First-principles data

* a-InGaZnO4 (low density, 5.53 g/cc), Ga atom (bonded to 4 O at 1.83 to 1.88 Å), melt-quench model no. 4, without defects: DFT (r2SCAN) (remark: such values missed their lab check; a learned potential made the glass) quadrupole coupling C_Q of ⁷¹Ga 10.1 MHz, field-gradient asymmetry η 0.23
* non-crystalline In–Ga–Zn oxide with [In]:[Ga]:[Zn] = 4:2:3, Ga atom (bonded to 4 O at 1.83 to 1.88 Å), melt-quench model no. 3, without defects: DFT (r2SCAN) (remark: such values missed their lab check; a learned potential made the glass) quadrupole coupling C_Q of ⁷¹Ga -12.2 MHz, field-gradient asymmetry η 0.51